First-principles data

HfMoSe₃Te (P3m1, No. 156), neutral vacant Mo site (Va_Mo), 24-atom simulation cell
functional: rev-vdW-DF2
remark: doubtful
density of states N(E) averaged over approximately EF ± 0.4 eV: 0.776 states/eV per atom

vanadium aluminum carbide MAX phase (P6₃/mmc, No. 194), Al-site Ga (Ga_Al), substitution level 1/8
functional: DFT (r2SCAN)
density of states N(E) averaged over approximately EF ± 0.4 eV: 0.528 states/eV per atom

Co₄Cu₃ (P3m1, No. 156), Co-site Ni (Ni_Co) (site 8 of 8), Ni doping level: 4.17%
functional: DFT (r2SCAN)
density of states N(E) averaged over approximately EF ± 0.4 eV: 0.584 states/eV per atom
spin polarization near the Fermi level: -52.43 %
total magnetization of the cell: 40.84 μB
largest local magnetic moment (spin contribution): 1.906 μB

Ga₃AlN₂P₂ (P3m1, No. 156), N-site O (O_N) (next to 1 Al and 3 Ga), substitution level 1/8
functional: DFT-PBEsol
density of states N(E) averaged over approximately EF ± 0.4 eV: 0.081 states/eV per atom

NbSnS₂ (P6₃/mmc, No. 194), S-site O (O_S), O doping level: 6.25%
functional: DFT (LDA)
density of states N(E) averaged over approximately EF ± 0.4 eV: 0.281 states/eV per atom

spinel CuRh₂S₄
functional: DFT-PBE
remark: doubtful: the average over energy may be far from the value at the Fermi level itself, and can even change the other way
density of states N(E) averaged over approximately EF ± 0.4 eV: 0.500 states/eV per atom

TaCo₂Ni (R3̄m, No. 166)
functional: DFT-PBEsol
density of states N(E) averaged over approximately EF ± 0.4 eV: 0.842 states/eV per atom
spin polarization near the Fermi level: -4.84 %
largest local magnetic moment (spin contribution): 0.088 μB

Hf3C2N (I4/mmm), Zr substituting for Hf (next to 2 C and 4 N), 1 in 15
functional: DFT-PBEsol
density of states N(E) averaged over approximately EF ± 0.4 eV: 0.200 states/eV per atom

FeCoPdNi (Pmmm, No. 47), Ni-site Au (Au_Ni), Au doping level: 25%
functional: DFT-PBEsol
density of states N(E) averaged over approximately EF ± 0.4 eV: 0.807 states/eV per atom
spin polarization near the Fermi level: -60.24 %
total magnetization of the cell: 21.99 μB
largest local magnetic moment (spin contribution): 2.911 μB

MoSn₃S₈ (R3̄m, No. 166), S-site Br (Br_S) (next to 3 Sn), Br doping level: 12.5%
functional: DFT (LDA)
density of states N(E) averaged over approximately EF ± 0.4 eV: 0.368 states/eV per atom

hP12-tungsten diboride, B-site C (C_B) (site 2 of 3), C doping level: 12.5%
functional: rev-vdW-DF2
density of states N(E) averaged over approximately EF ± 0.4 eV: 0.398 states/eV per atom

YGa₃ (P6₃/mmc, No. 194), neutral vacant Y site (Va_Y), 24-atom simulation cell
functional: AM05
density of states N(E) averaged over approximately EF ± 0.4 eV: 0.389 states/eV per atom